Relaxed structures from a DFT study of these cases:
- an N vacancy with added Cl near the interface of Si2N2O on Si(001)
- an N vacancy near the interface of Si2N2O on Si(001)

They can include metastable forms and reference structures, such as a clean host or a free molecule. Learned potentials proposed many of the starting structures, and made any amorphous part.

A periodic cell (ClH8N49O25Si161), relaxed in r2SCAN:
244
Lattice="11.5491 0 0 0 11.5491 0 -0.0578 0.2343 28.0609" pbc="T T T"
O 7.359 7.48 0.11
N 11.323 0.228 0.177
N 3.504 3.332 0.373
Si 9.49 3.906 0.736
Si 6.538 11.481 0.681
Si 1.38 0.331 0.901
Si 5.106 3.701 0.927
Si 5.895 7.634 0.874
Si 1.365 7.775 0.92
Si 9.698 0.094 0.993
Si 10.48 7.804 0.991
Si 2.08 4.02 1.161
Si 1.9 9.811 2.041
Si 5.819 1.808 2.106
Si 9.624 5.869 2.08
Si 5.964 9.644 2.103
Si 5.589 5.709 2.186
Si 9.757 9.669 2.25
Si 9.524 2.056 2.258
Si 1.673 2.08 2.42
Si 1.927 5.983 2.369
Si 7.647 5.81 3.444
Si 3.899 9.756 3.373
Si 3.811 1.912 3.483
Si 7.624 1.982 3.595
Si 11.477 5.77 3.594
Si 7.789 9.613 3.568
Si 0.095 9.745 3.61
Si 11.36 2.036 3.745
Si 3.83 5.925 3.689
Si 3.836 3.876 4.864
Si 7.673 3.934 4.893
Si 7.684 7.699 4.906
Si -0.009 7.762 4.902
Si 3.867 7.896 4.903
Si 3.831 11.588 4.88
Si 7.701 11.572 4.908
Si 11.515 0.067 5.007
Si 11.478 3.943 5.045
Si 5.745 3.931 6.243
Si 5.758 11.597 6.248
Si 1.929 0.063 6.287
Si 1.931 3.889 6.264
Si 9.544 3.93 6.331
Si 9.614 7.745 6.276
Si 1.927 7.781 6.258
Si 5.766 7.799 6.282
Si 9.584 11.583 6.325
Si 1.925 1.988 7.64
Si 5.764 1.997 7.594
Si 9.586 1.982 7.649
Si 1.943 5.826 7.598
Si 5.732 5.845 7.616
Si 1.902 9.688 7.645
Si 9.596 5.845 7.668
Si 5.761 9.709 7.652
Si 9.585 9.66 7.669
Si -0.017 1.988 8.981
Si 3.851 2.01 8.977
Si 7.663 1.983 8.99
Si 0.016 5.8 8.966
Si 3.825 5.815 8.998
Si 7.654 5.85 8.987
Si -0.014 9.678 9.01
Si 3.83 9.702 9.01
Si 7.663 9.697 9.026
Si 3.837 0.112 10.35
Si 7.675 3.912 10.333
Si 0.012 7.713 10.32
Si 3.828 7.745 10.327
Si -0.015 11.629 10.349
Si 0 3.894 10.369
Si 3.824 3.898 10.388
Si 7.649 7.758 10.353
Si 7.663 11.63 10.375
Si 9.62 7.723 11.636
Si 5.738 0.102 11.739
Si 1.915 0.159 11.71
Si 5.774 3.881 11.71
Si 9.595 3.892 11.697
Si 1.924 7.745 11.697
Si 5.723 7.723 11.705
Si 9.607 11.628 11.697
Si 1.898 3.877 11.784
Si 1.911 9.735 12.946
Si 9.573 5.83 13.029
Si 9.645 9.646 12.956
Si 5.679 9.671 12.999
Si 5.764 2.021 13.149
Si 9.63 1.985 13.085
Si 1.936 5.84 13.099
Si 5.776 5.782 13.067
Si 1.89 1.991 13.245
Si 7.67 9.546 14.198
Si 0.03 9.839 14.303
Si 11.493 5.913 14.366
Si 3.748 9.714 14.373
Si 7.738 1.933 14.475
Si 3.891 5.71 14.466
Si 7.681 5.76 14.452
Si 3.872 2.002 14.592
Si 11.45 2.021 14.6
Si 3.823 7.72 15.638
Si 11.471 7.944 15.607
Si 7.683 11.376 15.583
Si 7.585 7.742 15.711
Si -0.014 4.089 15.823
Si 7.803 3.867 15.881
Si 3.841 11.554 15.86
Si 11.467 11.561 15.916
Si 3.796 3.907 16.061
Si 1.823 7.379 16.83
Si 1.889 0.932 16.887
Si 9.538 8.213 16.898
Si 5.849 10.711 16.868
Si 5.638 8.174 17.058
Si 5.879 3.653 17.218
Si 9.4 11.135 17.151
Si 1.787 4.444 17.308
Si 9.725 4.393 17.29
Cl 2.152 9.457 17.831
O 9.304 1.006 18.017
N 1.67 6.131 18.033
N 9.109 9.591 18.039
N 6.075 2.192 18.278
H 10.051 3.349 18.285
Si 9.753 6.56 18.434
O 5.3 7.272 18.436
O 1.456 3.536 18.635
N 6.288 4.693 18.617
Si 6.154 0.492 18.72
N 1.89 0.765 18.662
N 8.257 7.153 19.083
Si 5.497 5.981 19.425
Si 8.858 1.468 19.493
Si 6.64 3.272 19.505
Si 8.292 8.853 19.46
Si 1.728 2.253 19.563
N 11.02 7.019 19.623
N 4.834 11.213 19.597
Si 3.3 0.38 19.69
Si 1.107 6.509 19.679
N 7.502 0.481 19.876
H 7.911 6.677 19.911
O 6.808 9.392 19.924
Si 1.632 9.463 19.869
N 8.24 3.025 19.975
N 4.108 5.153 20.034
O 0.047 9.623 19.986
N 3.388 2.064 20.064
N 2.102 7.902 20.369
O 10.133 1.203 20.466
N 2.5 10.68 20.642
Si 4.138 3.432 20.721
Si 10.816 8.356 20.712
Si 5.506 10.02 20.744
N 1.334 5.331 20.843
O 6.276 6.485 20.83
O 5.734 3.152 20.867
N 9.214 8.782 20.937
N 0.811 2.509 21.05
Si 3.001 5.489 21.277
N 4.728 8.596 21.444
Si 7.493 0.341 21.589
Si 10.825 2.095 21.637
Si 8.411 3.275 21.694
O 10.02 3.519 21.822
Si 3.092 8.13 21.848
Si 1.348 3.929 21.862
N 3.067 3.906 21.926
N 6.021 11.144 21.985
H 7.665 4.443 22.138
Si 5.915 7.452 22.113
O -0.038 8.193 22.176
Si 2.427 10.813 22.327
N 8.715 10.983 22.337
N 8.028 1.773 22.496
Si 8.684 9.3 22.482
N 3.052 6.594 22.557
O 3.619 0.199 22.768
N 7.168 8.484 22.752
O 1.068 11.443 22.87
N 2.585 9.277 22.998
Si 5.151 0.337 23.232
N 10.735 1.434 23.248
Si 9.123 0.719 23.423
N 5.174 2.05 23.395
H 6.051 2.551 23.449
N 0.816 4.288 23.494
N 5.384 6.387 23.473
H 6.79 8.815 23.64
Si 11.098 8.077 23.75
Si 0.802 1.107 23.916
O 7.948 6.068 23.866
N 9.736 9.133 23.914
N 2.196 2.14 23.981
Si 3.782 5.977 24.023
N 10.533 6.504 23.954
Si 3.876 2.61 24.32
N 3.507 4.32 24.48
Si 11.319 5.119 24.474
Si 6.53 5.967 24.619
Si 1.9 3.686 24.71
Si 2.191 9.368 24.661
Si 9.205 5.944 24.832
N 0.881 8.219 24.847
N 5.425 11.359 24.823
N 8.51 11.565 24.912
N 9.872 4.359 25.037
H 1.772 10.703 24.968
H 5.245 10.41 25.121
O 6.562 4.465 25.228
Si 9.204 10.037 25.284
N 3.209 6.793 25.432
O 0.57 0.728 25.476
O 3.463 9.308 25.738
O 6.432 7.109 25.783
N 0.656 5.558 25.925
Si 1.511 6.998 25.899
N 4.122 2.068 25.984
Si 5.415 0.969 26.086
O 8.076 9.188 26.108
N 6.856 1.953 26.155
N 9.785 1.738 26.329
O 8.911 6.682 26.25
O 10.415 10.493 26.28
Si 8.25 0.978 26.379
N 1.63 3.251 26.365
Si 9.756 3.432 26.463
Si 10.972 0.481 26.556
Si 6.873 3.622 26.608
Si 7.697 7.705 26.613
Si 3.554 7.961 26.664
Si 2.941 2.433 27.165
Si 0.79 4.426 27.293
N 8.363 3.881 27.379
N 1.992 7.702 27.402
O 5.443 11.645 27.468
O 5.77 4.239 27.574
H 10.028 8.181 27.637
N 10.783 3.971 27.715
O 4.724 8.041 27.737
O 2.405 1.01 27.796
N 8.138 0.281 28.009

A periodic cell (ClH8N49O25Si161, charge +1, net moment 1 μB), relaxed in r2SCAN:
244
Lattice="11.5491 0 0 0 11.5491 0 -0.0578 0.2343 28.0609" pbc="T T T"
O 7.361 7.476 0.11
N 11.32 0.233 0.183
N 3.5 3.334 0.376
Si 9.487 3.912 0.731
Si 6.537 11.482 0.686
Si 1.378 0.332 0.904
Si 5.103 3.703 0.926
Si 5.898 7.63 0.877
Si 1.36 7.772 0.919
Si 9.695 0.096 0.997
Si 10.475 7.805 0.99
Si 2.075 4.023 1.16
Si 1.897 9.808 2.04
Si 5.816 1.81 2.106
Si 9.621 5.871 2.081
Si 5.963 9.642 2.103
Si 5.588 5.708 2.19
Si 9.521 2.061 2.256
Si 9.753 9.668 2.25
Si 1.669 2.083 2.421
Si 1.922 5.984 2.371
Si 7.644 5.81 3.445
Si 3.896 9.752 3.371
Si 3.808 1.913 3.482
Si 7.622 1.985 3.593
Si 11.471 5.771 3.595
Si 7.786 9.612 3.568
Si 0.091 9.742 3.61
Si 11.355 2.038 3.744
Si 3.827 5.925 3.69
Si 3.832 3.876 4.864
Si 7.67 3.934 4.893
Si 7.68 7.698 4.906
Si 11.533 7.761 4.907
Si 3.864 7.894 4.906
Si 3.826 11.587 4.874
Si 7.696 11.573 4.903
Si 11.51 0.067 5.003
Si 11.473 3.944 5.046
Si 5.742 3.932 6.241
Si 5.752 11.598 6.24
Si 1.924 0.061 6.282
Si 1.926 3.889 6.262
Si 9.538 3.931 6.331
Si 9.605 7.745 6.281
Si 1.922 7.779 6.259
Si 5.764 7.797 6.285
Si 9.579 11.582 6.319
Si 1.919 1.985 7.634
Si 5.756 1.994 7.586
Si 9.582 1.979 7.643
Si 1.937 5.823 7.598
Si 5.732 5.841 7.621
Si 1.895 9.689 7.642
Si 5.756 9.714 7.647
Si 9.586 5.842 7.673
Si 9.575 9.665 7.669
Si 3.845 2.01 8.97
Si 7.655 1.977 8.977
Si 11.526 1.987 8.975
Si 0.007 5.798 8.965
Si 3.821 5.814 8.996
Si 7.649 5.841 9.002
Si 3.825 9.702 9.003
Si 7.654 9.705 9.029
Si 11.527 9.678 9.005
Si 3.835 0.113 10.343
Si 7.665 3.886 10.337
Si 0 7.714 10.312
Si 3.823 7.746 10.32
Si 11.526 11.63 10.342
Si 7.656 0.092 10.381
Si -0.012 3.89 10.365
Si 3.817 3.894 10.383
Si 7.641 7.765 10.351
Si 9.611 7.721 11.63
Si 5.726 0.104 11.746
Si 1.91 0.155 11.695
Si 5.76 3.869 11.715
Si 9.588 3.876 11.7
Si 1.916 7.741 11.682
Si 5.715 7.717 11.7
Si 9.606 11.627 11.701
Si 1.889 3.895 11.773
Si 1.911 9.734 12.93
Si 9.544 5.822 13.006
Si 9.633 9.645 12.958
Si 5.685 9.668 12.992
Si 9.619 1.972 13.111
Si 1.92 5.85 13.097
Si 5.77 5.774 13.056
Si 1.885 1.995 13.214
Si 5.754 2.015 13.177
Si 7.664 9.535 14.204
Si 11.457 5.939 14.331
Si 0.034 9.813 14.288
Si 3.886 5.74 14.444
Si 7.668 5.758 14.446
Si 3.746 9.688 14.351
Si 7.727 1.939 14.505
Si 3.834 2.036 14.597
Si 11.472 2.053 14.595
Si 11.448 7.939 15.612
Si 7.655 11.369 15.584
Si 3.823 7.725 15.652
Si 7.579 7.733 15.717
Si 11.504 4.14 15.803
Si 3.886 11.546 15.818
Si 7.797 3.881 15.893
Si 11.381 11.555 15.887
Si 3.804 3.965 16.06
Si 1.793 7.031 16.589
Si 9.524 8.208 16.903
Si 5.85 10.696 16.909
Si 5.636 8.162 17.059
Si 1.861 11.687 17.063
Si 5.88 3.661 17.226
Si 9.344 11.125 17.18
Si 9.714 4.399 17.301
Si 1.756 4.48 17.281
Cl 2.225 9.504 17.863
O 9.29 1.006 18.02
N 9.091 9.586 18.049
N 1.653 6.084 18.061
N 6.077 2.195 18.278
H 10.056 3.341 18.273
Si 9.757 6.563 18.449
O 5.303 7.275 18.44
O 1.4 3.439 18.507
N 1.917 0.742 18.647
N 6.287 4.697 18.623
Si 6.156 0.504 18.743
N 8.258 7.148 19.096
Si 5.498 5.986 19.434
Si 8.855 1.475 19.502
Si 1.71 2.249 19.521
Si 6.641 3.276 19.511
Si 8.288 8.845 19.479
N 11.023 7.028 19.628
N 4.846 11.224 19.628
Si 3.325 0.389 19.744
Si 1.109 6.513 19.677
N 7.503 0.487 19.886
H 7.915 6.668 19.923
O 6.808 9.396 19.928
Si 1.635 9.48 19.895
N 3.372 2.084 20.016
N 8.241 3.031 19.978
N 4.109 5.156 20.034
O 0.047 9.632 19.968
N 2.109 7.917 20.364
O 10.138 1.2 20.457
Si 4.133 3.441 20.71
Si 10.82 8.366 20.715
N 2.485 10.708 20.665
N 1.338 5.319 20.827
O 6.277 6.489 20.834
Si 5.521 10.019 20.773
O 5.723 3.137 20.86
N 9.217 8.786 20.944
N 0.812 2.502 21.016
Si 2.999 5.485 21.28
N 4.732 8.597 21.45
Si 7.502 0.346 21.603
Si 10.83 2.092 21.632
Si 8.42 3.281 21.7
O 10.031 3.52 21.809
Si 1.349 3.918 21.851
N 3.067 3.898 21.919
Si 3.098 8.133 21.858
N 6.033 11.147 22.003
H 7.671 4.449 22.139
Si 5.919 7.452 22.123
O -0.027 8.217 22.175
N 8.728 10.988 22.34
Si 2.432 10.822 22.354
N 8.039 1.778 22.499
Si 8.689 9.305 22.493
N 3.048 6.593 22.555
O 3.63 0.219 22.748
N 7.168 8.493 22.751
O 1.07 11.441 22.891
N 2.6 9.283 23.01
Si 5.156 0.348 23.244
N 10.743 1.44 23.244
Si 9.133 0.723 23.43
N 5.179 2.06 23.404
H 6.055 2.558 23.484
N 0.811 4.276 23.478
N 5.383 6.389 23.473
H 6.788 8.827 23.639
Si 11.102 8.082 23.752
Si 0.805 1.114 23.928
O 7.946 6.073 23.861
N 10.535 6.506 23.938
N 9.738 9.134 23.92
N 2.197 2.144 23.982
Si 3.782 5.98 24.026
Si 3.875 2.615 24.328
N 3.502 4.325 24.476
Si 11.316 5.116 24.455
Si 6.531 5.969 24.621
Si 1.894 3.694 24.712
Si 2.196 9.37 24.676
Si 9.206 5.952 24.823
N 0.884 8.221 24.848
N 5.415 11.362 24.831
N 8.511 11.568 24.913
N 9.869 4.363 25.026
H 1.782 10.707 24.977
H 5.245 10.41 25.128
O 6.559 4.466 25.225
Si 9.204 10.04 25.292
N 3.211 6.799 25.429
O 0.569 0.732 25.484
O 6.434 7.113 25.782
O 3.464 9.309 25.754
N 0.669 5.544 25.899
Si 1.513 6.993 25.894
N 4.12 2.073 25.988
Si 5.411 0.973 26.095
O 8.074 9.194 26.111
N 6.854 1.956 26.157
O 8.916 6.691 26.241
N 9.784 1.744 26.328
O 10.415 10.498 26.285
Si 8.249 0.984 26.383
N 1.628 3.247 26.365
Si 9.753 3.44 26.456
Si 10.97 0.487 26.563
Si 6.87 3.625 26.608
Si 7.7 7.707 26.613
Si 3.553 7.957 26.672
Si 2.938 2.433 27.169
Si 0.79 4.427 27.287
N 8.361 3.888 27.374
N 1.988 7.691 27.402
O 5.44 11.647 27.473
O 5.766 4.244 27.573
H 10.024 8.182 27.636
N 10.779 3.985 27.707
O 4.723 8.029 27.744
O 2.404 1.009 27.8
N 8.137 0.285 28.012

A periodic cell (ClH8N49O25Si161, charge +1, net moment 1 μB), relaxed in r2SCAN:
244
Lattice="11.5491 0 0 0 11.5491 0 -0.0578 0.2343 28.0609" pbc="T T T"
O 7.361 7.476 0.11
N 11.323 0.23 0.181
N 3.503 3.332 0.374
Si 9.489 3.909 0.732
Si 6.539 11.48 0.684
Si 1.379 0.33 0.904
Si 5.106 3.702 0.926
Si 5.898 7.631 0.876
Si 1.363 7.773 0.919
Si 9.698 0.096 0.996
Si 10.477 7.807 0.99
Si 2.079 4.022 1.161
Si 1.9 9.81 2.041
Si 5.819 1.81 2.105
Si 9.623 5.871 2.079
Si 5.965 9.643 2.104
Si 5.589 5.709 2.188
Si 9.524 2.061 2.256
Si 9.756 9.67 2.251
Si 1.671 2.083 2.421
Si 1.925 5.984 2.37
Si 7.646 5.813 3.443
Si 3.899 9.758 3.372
Si 3.811 1.916 3.482
Si 7.624 1.988 3.593
Si 11.474 5.774 3.594
Si 7.789 9.616 3.568
Si 0.094 9.747 3.61
Si 11.358 2.041 3.744
Si 3.83 5.929 3.689
Si 3.831 0.043 4.877
Si 3.835 3.88 4.863
Si 7.673 3.938 4.891
Si 7.684 7.702 4.905
Si 11.537 7.766 4.904
Si 3.867 7.9 4.903
Si 7.7 11.577 4.905
Si 11.513 0.071 5.005
Si 11.476 3.948 5.045
Si 5.758 0.055 6.244
Si 5.745 3.938 6.241
Si 1.928 0.068 6.283
Si 1.93 3.895 6.261
Si 9.541 3.937 6.33
Si 1.926 7.786 6.256
Si 5.767 7.805 6.282
Si 9.61 7.751 6.278
Si 9.581 11.589 6.322
Si 1.924 1.993 7.635
Si 5.763 2.004 7.59
Si 9.584 1.988 7.646
Si 1.941 5.832 7.594
Si 5.733 5.851 7.616
Si 1.9 9.695 7.641
Si 5.762 9.719 7.649
Si 9.592 5.85 7.668
Si 9.58 9.669 7.669
Si -0.019 1.995 8.975
Si 3.85 2.018 8.972
Si 7.661 1.992 8.988
Si 0.013 5.807 8.961
Si 3.824 5.823 8.993
Si 7.652 5.857 8.992
Si -0.017 9.686 9.004
Si 3.83 9.71 9.004
Si 7.66 9.71 9.031
Si -0.019 0.088 10.342
Si 3.838 0.122 10.344
Si 7.672 3.917 10.335
Si 0.007 7.722 10.312
Si 3.829 7.754 10.319
Si 7.661 0.098 10.381
Si -0.005 3.901 10.362
Si 3.822 3.905 10.382
Si 7.647 7.769 10.355
Si 9.62 7.734 11.634
Si 5.73 0.115 11.745
Si 1.913 0.166 11.696
Si 5.767 3.889 11.71
Si 9.596 3.905 11.698
Si 5.718 7.73 11.704
Si 1.922 7.754 11.682
Si 9.611 11.641 11.699
Si 1.894 3.891 11.772
Si 1.911 9.744 12.931
Si 9.566 5.845 13.029
Si 5.683 9.679 12.997
Si 9.64 9.658 12.957
Si 9.622 1.999 13.091
Si 5.776 5.789 13.065
Si 1.928 5.853 13.084
Si 1.887 2.001 13.224
Si 5.763 2.034 13.161
Si 7.668 9.547 14.201
Si 0.036 9.843 14.291
Si 3.881 5.723 14.445
Si 11.492 5.944 14.356
Si 3.743 9.708 14.358
Si 7.735 1.943 14.489
Si 7.678 5.764 14.455
Si 3.854 2.024 14.586
Si 11.456 2.054 14.584
Si 3.821 7.719 15.632
Si 11.463 7.966 15.618
Si 7.668 11.378 15.582
Si 7.584 7.743 15.714
Si -0.024 4.132 15.819
Si 3.877 11.557 15.834
Si 7.807 3.876 15.888
Si 11.406 11.581 15.887
Si 3.814 3.944 16.061
Si 1.821 7.391 16.83
Si 1.871 0.647 16.922
Si 9.529 8.215 16.907
Si 5.853 10.704 16.892
Si 5.636 8.163 17.06
Si 5.891 3.658 17.228
Si 9.368 11.137 17.168
Si 9.722 4.399 17.301
Si 1.782 4.468 17.307
Cl 2.238 9.415 17.86
O 9.294 1.011 18.02
N 1.673 6.132 18.026
N 9.099 9.593 18.044
N 6.079 2.192 18.279
H 10.063 3.348 18.281
Si 9.753 6.561 18.443
O 5.296 7.265 18.434
O 1.44 3.483 18.568
N 6.295 4.694 18.623
Si 6.156 0.496 18.737
N 1.899 0.736 18.656
N 8.257 7.153 19.087
Si 5.498 5.978 19.433
Si 8.857 1.469 19.503
Si 1.72 2.241 19.548
Si 6.645 3.271 19.512
Si 8.29 8.85 19.472
N 11.023 7.014 19.626
N 4.84 11.209 19.611
Si 3.312 0.372 19.715
Si 1.108 6.503 19.687
N 7.503 0.48 19.882
H 7.907 6.675 19.913
O 6.806 9.389 19.924
Si 1.634 9.453 19.891
N 3.381 2.063 20.036
N 8.244 3.026 19.978
N 4.109 5.144 20.031
O 0.049 9.611 19.96
N 2.101 7.892 20.379
O 10.138 1.194 20.46
Si 4.138 3.424 20.717
Si 10.817 8.354 20.715
N 2.493 10.68 20.651
N 1.342 5.308 20.826
O 6.278 6.483 20.831
Si 5.514 10.012 20.763
O 5.731 3.137 20.864
N 9.217 8.782 20.94
N 0.812 2.497 21.031
Si 3.004 5.476 21.28
N 4.729 8.588 21.446
Si 7.498 0.339 21.599
Si 10.828 2.085 21.637
Si 8.419 3.275 21.701
O 10.03 3.513 21.814
Si 1.351 3.911 21.86
N 3.07 3.891 21.921
Si 3.097 8.12 21.862
N 6.027 11.141 21.994
H 7.672 4.444 22.14
Si 5.919 7.445 22.121
O -0.032 8.204 22.175
Si 2.431 10.809 22.341
N 8.722 10.981 22.339
N 8.036 1.771 22.498
Si 8.688 9.298 22.491
N 3.05 6.581 22.559
O 3.626 0.207 22.746
N 7.17 8.484 22.751
O 1.071 11.437 22.877
N 2.595 9.273 23.006
Si 5.152 0.339 23.238
N 10.741 1.43 23.247
Si 9.129 0.716 23.429
N 5.175 2.051 23.398
H 6.053 2.549 23.475
N 0.814 4.276 23.484
N 5.385 6.382 23.474
H 6.794 8.811 23.643
Si 11.1 8.076 23.753
Si 0.805 1.103 23.924
O 7.948 6.067 23.863
N 10.535 6.501 23.944
N 9.738 9.13 23.918
N 2.196 2.137 23.98
Si 3.784 5.971 24.03
Si 3.875 2.607 24.327
N 3.503 4.316 24.479
Si 11.318 5.113 24.462
Si 6.533 5.962 24.622
Si 1.896 3.685 24.714
Si 2.194 9.365 24.672
Si 9.207 5.944 24.827
N 0.883 8.216 24.848
N 5.417 11.357 24.826
N 8.51 11.562 24.914
N 9.872 4.357 25.03
H 1.778 10.703 24.968
H 5.249 10.405 25.123
O 6.561 4.459 25.225
Si 9.204 10.035 25.291
N 3.213 6.794 25.431
O 0.571 0.723 25.48
O 3.463 9.306 25.749
O 6.434 7.106 25.783
N 0.668 5.543 25.907
Si 1.514 6.99 25.897
N 4.121 2.066 25.987
Si 5.413 0.966 26.091
O 8.074 9.186 26.108
N 6.855 1.951 26.155
O 8.916 6.684 26.245
N 9.786 1.738 26.327
O 10.415 10.492 26.284
Si 8.25 0.979 26.382
N 1.629 3.242 26.366
Si 9.755 3.433 26.459
Si 10.972 0.481 26.561
Si 6.871 3.619 26.608
Si 7.7 7.702 26.614
Si 3.555 7.956 26.67
Si 2.94 2.43 27.169
Si 0.791 4.422 27.29
N 8.363 3.882 27.375
N 1.99 7.691 27.403
O 5.443 11.641 27.471
O 5.769 4.24 27.572
H 10.025 8.184 27.637
N 10.781 3.978 27.709
O 4.724 8.034 27.741
O 2.407 1.006 27.801
N 8.139 0.282 28.012

A periodic cell (ClH8N49O25Si161, charge +2), relaxed in r2SCAN:
244
Lattice="11.5491 0 0 0 11.5491 0 -0.0578 0.2343 28.0609" pbc="T T T"
O 7.384 7.465 0.122
N 11.316 0.239 0.187
N 3.497 3.364 0.375
Si 9.486 3.896 0.715
Si 6.528 11.463 0.664
Si 1.379 0.346 0.905
Si 5.109 3.708 0.92
Si 5.919 7.622 0.889
Si 1.365 7.784 0.919
Si 9.691 0.092 1.004
Si 10.48 7.806 0.988
Si 2.067 4.039 1.162
Si 1.899 9.82 2.039
Si 5.803 1.802 2.086
Si 9.624 5.864 2.066
Si 5.965 9.64 2.104
Si 5.598 5.703 2.193
Si 9.515 2.059 2.255
Si 9.755 9.665 2.254
Si 1.663 2.095 2.422
Si 1.921 5.997 2.373
Si 7.653 5.809 3.443
Si 3.897 9.758 3.371
Si 3.804 1.916 3.478
Si 7.609 1.982 3.582
Si 11.469 5.778 3.593
Si 7.787 9.616 3.57
Si 0.093 9.751 3.611
Si 11.349 2.046 3.745
Si 3.83 5.928 3.687
Si 3.827 0.044 4.876
Si 3.829 3.88 4.86
Si 7.666 3.932 4.886
Si 7.681 7.7 4.903
Si 11.53 7.769 4.906
Si 3.864 7.899 4.904
Si 7.695 11.578 4.903
Si 11.508 0.075 5.006
Si 11.468 3.952 5.046
Si 5.754 0.056 6.245
Si 5.739 3.937 6.235
Si 1.923 0.07 6.284
Si 1.923 3.896 6.261
Si 9.532 3.937 6.33
Si 1.921 7.785 6.257
Si 5.765 7.804 6.282
Si 9.602 7.754 6.281
Si 9.575 11.592 6.323
Si 1.917 1.995 7.635
Si 5.758 2.007 7.588
Si 9.577 1.99 7.647
Si 1.933 5.831 7.598
Si 5.726 5.846 7.613
Si 1.895 9.695 7.642
Si 9.578 5.85 7.672
Si 5.759 9.719 7.651
Si 9.572 9.673 7.672
Si 3.845 2.02 8.969
Si 7.653 1.997 8.989
Si 11.523 1.998 8.975
Si 0.002 5.808 8.964
Si 3.82 5.821 8.992
Si 7.636 5.852 8.999
Si 3.826 9.71 9.004
Si 7.654 9.713 9.04
Si 11.525 9.687 9.005
Si 3.836 0.125 10.341
Si 11.522 0.091 10.34
Si 7.663 3.913 10.35
Si -0.007 7.723 10.315
Si 3.825 7.751 10.318
Si 7.65 0.108 10.386
Si -0.016 3.901 10.366
Si 3.818 3.905 10.383
Si 7.628 7.766 10.358
Si 9.6 7.717 11.633
Si 1.909 0.167 11.687
Si 5.755 3.887 11.725
Si 9.591 3.902 11.715
Si 1.917 7.75 11.676
Si 5.703 7.743 11.719
Si 9.603 11.645 11.7
Si 5.719 0.124 11.756
Si 1.888 3.896 11.767
Si 9.587 9.648 12.933
Si 1.907 9.745 12.915
Si 5.658 9.697 13.019
Si 9.613 1.993 13.111
Si 5.781 5.795 13.068
Si 9.569 5.84 13.053
Si 1.926 5.853 13.085
Si 1.883 2.003 13.212
Si 5.753 2.035 13.189
Si 7.641 9.56 14.222
Si -0.003 9.805 14.214
Si 3.883 5.743 14.436
Si 11.505 5.923 14.382
Si 3.707 9.754 14.383
Si 7.727 1.938 14.515
Si 7.676 5.762 14.471
Si 3.828 2.05 14.601
Si 11.47 2.057 14.586
Si 3.83 7.743 15.617
Si 11.455 7.976 15.604
Si 7.606 11.381 15.626
Si 7.581 7.747 15.722
Si 11.302 11.515 15.791
Si 7.828 3.874 15.906
Si 0.015 4.119 15.871
Si 3.801 11.61 15.893
Si 3.841 3.981 16.065
Si 1.827 7.42 16.79
Si 9.535 8.2 16.906
Si 5.782 10.713 16.935
Si 1.655 0.378 17.026
Si 5.635 8.17 17.064
Si 5.913 3.641 17.232
Si 9.331 11.13 17.178
Si 9.748 4.379 17.329
Si 1.842 4.515 17.351
Cl 2.333 9.488 17.857
O 9.303 1 18.035
N 1.709 6.195 18.014
N 9.116 9.574 18.047
N 6.098 2.168 18.288
H 10.08 3.333 18.321
Si 9.79 6.546 18.443
O 5.318 7.271 18.441
N 1.236 0.975 18.473
N 6.299 4.678 18.633
O 1.62 3.635 18.692
Si 6.166 0.48 18.786
N 8.295 7.122 19.101
Si 5.517 5.977 19.427
Si 8.877 1.472 19.515
Si 1.629 2.218 19.485
Si 6.641 3.255 19.523
Si 8.346 8.818 19.476
N 11.06 7.028 19.616
Si 1.149 6.546 19.678
Si 1.638 9.507 19.842
N 4.933 11.191 19.78
N 7.532 0.471 19.909
H 7.958 6.643 19.931
O 6.871 9.358 19.934
O 0.053 9.615 19.916
N 3.323 2.015 19.953
N 8.233 3.019 20.01
N 4.102 5.168 20.003
Si 3.616 0.424 20.407
N 2.145 7.966 20.371
O 10.132 1.21 20.502
Si 4.081 3.442 20.615
N 2.363 10.804 20.607
Si 10.858 8.36 20.71
O 5.657 3.089 20.826
O 6.294 6.458 20.836
Si 5.647 9.957 20.839
N 1.353 5.384 20.855
N 9.259 8.764 20.948
N 0.798 2.533 21.024
Si 3.022 5.495 21.286
N 4.786 8.578 21.47
Si 7.571 0.331 21.623
Si 10.834 2.112 21.659
Si 8.415 3.269 21.729
O 10.019 3.532 21.85
Si 1.345 3.944 21.829
N 3.065 3.885 21.873
Si 3.146 8.146 21.855
Si 5.963 7.415 22.136
N 6.127 11.103 22.081
O 3.695 0.31 22.25
H 7.623 4.41 22.165
O 0.024 8.251 22.171
Si 2.375 10.818 22.308
N 8.806 10.977 22.341
N 8.055 1.762 22.533
Si 8.739 9.293 22.496
N 3.085 6.611 22.558
N 7.207 8.486 22.735
N 2.702 9.348 23.013
O 1.11 11.45 22.977
Si 5.17 0.38 23.183
N 10.768 1.446 23.272
N 5.176 2.07 23.383
H 6.057 2.568 23.408
Si 9.161 0.71 23.459
N 0.836 4.275 23.474
N 5.416 6.378 23.484
H 6.817 8.83 23.616
Si 11.138 8.081 23.745
O 7.967 6.064 23.865
N 10.563 6.507 23.921
N 9.769 9.118 23.928
Si 0.819 1.149 23.977
N 2.246 2.128 23.985
Si 3.812 5.991 24.034
Si 3.91 2.641 24.351
N 3.523 4.333 24.446
Si 11.339 5.117 24.453
Si 6.558 5.941 24.634
Si 1.921 3.696 24.696
Si 2.238 9.386 24.691
Si 9.235 5.952 24.818
N 0.94 8.225 24.817
N 5.159 11.382 24.77
N 8.487 11.531 24.911
N 9.893 4.36 25.013
H 1.824 10.716 25.024
H 5.033 10.419 25.059
O 6.565 4.425 25.202
Si 9.215 10.017 25.298
N 3.236 6.786 25.441
O 0.597 0.747 25.521
O 6.458 7.068 25.806
O 3.51 9.288 25.75
N 0.668 5.567 25.903
Si 1.536 6.998 25.895
N 4.14 2.118 26.009
Si 5.376 0.96 26.08
N 6.84 1.915 26.127
O 8.085 9.166 26.109
O 8.948 6.68 26.241
N 9.777 1.725 26.293
N 1.641 3.272 26.347
O 10.431 10.497 26.27
Si 8.242 0.959 26.38
Si 9.757 3.424 26.436
Si 10.971 0.485 26.573
Si 6.865 3.589 26.593
Si 7.722 7.682 26.627
Si 3.578 7.943 26.686
Si 2.939 2.463 27.178
Si 0.786 4.437 27.281
N 8.36 3.856 27.35
N 2.003 7.704 27.399
O 5.456 11.588 27.42
O 5.772 4.223 27.558
H 10.03 8.197 27.634
N 10.78 3.963 27.688
O 2.405 1.036 27.798
O 4.748 8.018 27.75
N 8.136 0.277 28.008
